Simulation summary

AlH(N(CH3)3) adsorbed on Al/Cu-terminated θ-CuAl2(101) by optB88-vdW//rev-vdW-DF2 (remark: the same calculation in rev-vdW-DF2 missed its lab check) → formation energy relative to Al(s), CH<sub>4</sub>(g), NH<sub>3</sub>(g) and H<sub>2</sub>(g) 1.34 eV
corundum (Al<sub>2</sub>O<sub>3</sub>), C–Ga defect pair (C<sub>O</sub>–Ga<sub>Al</sub>), charge +1, spin 1/2, about C1 symmetry, nucleus: O with 3 Al at 1.81 to 1.98 Å and 1 Ga at 2.08 Å, 2.56 Å from the atom with the most spin by HSE (remark: this charge is never the stable one) → site-projected net spin of p character (PAW sphere) 0.049 electrons
a Si dangling bond (backed by three O) near the interface of SiO2 on Si(110), 4.3 Å into the amorphous SiO2 from interface 2, total charge 0, reaction: Si• + HCl → Si-Cl + H by RPBE (remark: one path at one site in one model; not checked against measurements) → reaction energy from isolated reactants to isolated products 0.53 eV
PdSi (Pnma, orthorhombic), free-standing wire, 0.97 nm across and running along [100],, 28 atoms per repeat, as Pd14Si14, 300 K, current along the wire by RPBE on rescaled r2SCAN geometries (remark: not checked against measurements; partly reconstructed from the ideal cut) → ballistic conductance G<sub>b</sub> 3.21 G₀, specific ballistic conductance G<sub>b</sub>/A 0.328 ×10¹⁵ S/m², ballistic conductance per area normalized to the bulk value 0.565, fraction of bulk conductivity at the same constant scattering time 0.394